According to r2SCAN+SOC, tetragonal CaAuAl (100) (P4/nmm) (10.7 Å thin film) has a surface energy of 1.02 J/m2.

At the HSE06 level, tetragonal Ag8Sn (001) (I4/mmm) (4.1 Å thin film) (remark: doubtful: it includes the strain energy of another functional's geometry) shows a surface energy of 0.83 J/m2.

At the TM level, cubic CrFeSi (110) (F-43m) (5.6 Å thin film) (remark: doubtful) shows a surface energy of 3.13 J/m2.

At the PBEsol level, rhombohedral SrNiCu2 (10-10) (R-3m) (5.9 Å thin film) shows a surface energy of 1.45 J/m2.

Experimentally, SiC (phase not stated) has a mean surface energy of 2.8 J/m² (ceramic). According to r2SCAN+rVV10, orthorhombic SiC (010) (Amm2) (9.4 Å thin film) has a surface energy of 2.76 J/m2.

According to LDA, monoclinic PtPd5 (100) (C2/m) (4.5 Å thin film) (remark: doubtful: it includes the strain energy of another functional's geometry) has a surface energy of 2.09 J/m2.

At the r2SCAN level, the (11-20) surface of Co2Ag3Cu (P3m1) (4.0 Å film) shows a surface energy of 1.27 J/m2.

According to r2SCAN, the (001) surface of ZrGe3 (Cmcm) (11.5 Å film) has a surface energy of 0.96 J/m2.

At the MS1 level, tetragonal Rh2CoSn (100) (I4/mmm) (6.0 Å thin film) (remark: doubtful: it includes the strain energy of another functional's geometry) shows a surface energy of 1.83 J/m2.

According to MACE-MPA-0 (machine-learned potential), tetragonal CaMgP (100) (I4/mmm) (10.2 Å thin film) has a surface energy of 0.82 J/m2.

According to LDA, the (110) surface of Fe4Pt3Ni (P4/mmm) (5.6 Å film) (remark: doubtful: it includes the strain energy of another functional's geometry) has a surface energy of 3.01 J/m2.

According to PET-OMat-S (machine-learned potential), trigonal SnTe2 (11-20) (P-3m1) (10.7 Å thin film) has a surface energy of 0.24 J/m2.

According to MACE-MPA-0+D3(BJ) (machine-learned potential), orthorhombic In2PAs (100) (Pmn21) (10.6 Å thin film) has a surface energy of 0.72 J/m2.

According to r2SCAN, the (100) surface of Nb2In5 (P4/mbm) (10.0 Å film) has a surface energy of 1.36 J/m2.

According to PET-OMAD-S (machine-learned potential), hexagonal MoPd5 (10-10) (P-62m) (12.4 Å thin film) has a surface energy of 1.94 J/m2.

According to PET-OMAD-S (machine-learned potential), orthorhombic SrMg4Ga2 (100) (Cmmm) (4.5 Å thin film) has a surface energy of 0.76 J/m2.

According to PET-OMat-S (machine-learned potential), tetragonal GaAl4N5 (110) (I4/m) (9.1 Å thin film) has a surface energy of 1.82 J/m2.

At the PET-OMat-S (machine-learned potential) level, the (010) surface of K2Ni3Se4 (Fddd) (5.2 Å film) shows a surface energy of 0.63 J/m2.

At the PBEsol level, orthorhombic VIr2Al8 (001) (Immm) (16.6 Å thin film) shows a surface energy of 2.13 J/m2.

At the LDA level, cubic Bi2Pd (110) (Fm-3m) (9.5 Å thin film) (remark: doubtful: it includes the strain energy of another functional's geometry) shows a surface energy of 0.82 J/m2.

At the PBEsol level, monoclinic SiGe2N4 (010) (P21/m) (7.6 Å thin film) shows a surface energy of 2.36 J/m2.

According to PBEsol, orthorhombic MgZn4S4Se (100) (Imm2) (5.8 Å thin film) has a surface energy of 0.55 J/m2.

At the r2SCAN+rVV10 level, rhombohedral Pb4CdSTe4 (11-20) (R-3m) (6.6 Å thin film) (remark: doubtful: it includes the strain energy of another functional's geometry) shows a surface energy of 0.53 J/m2.

At the MS-PBEl level, tetragonal Mg3Si2 (100) (P43212) (5.2 Å thin film) (remark: doubtful: it includes the strain energy of another functional's geometry) shows a surface energy of 0.71 J/m2.